Simulation summary

PET-OMat-S (machine-learned potential) predicts that a neutral vacant Al site in ordered Al<sub>0.25</sub>Ga<sub>0.75</sub>N (space group No. 156) (32 atoms per supercell, pure elements as reference) has an E<sub>form</sub> of 8.6 eV.